low-density a-InGaZnO₄ model with ρ = 5.24 g·cm⁻³, O atom (neighbours Ga at 1.80 Å (which has 4 O), Zn at 1.92 Å (4 O), Zn at 1.94 Å (2 O); 2.68 Å from the defect) at an O vacancy (charge 0; the missing O was bonded to 1 Ga and 2 Zn; nearest metals Zn at 1.4 Å, Zn at 1.6 Å, Ga at 1.6 Å, Zn at 3.5 Å and Ga at 3.6 Å)
functional: r²SCAN
remark: such values missed their lab check; a learned potential made the glass
NQCC C_Q for ¹⁷O: 5.14 MHz
asymmetry parameter η of the electric field gradient tensor: 0.80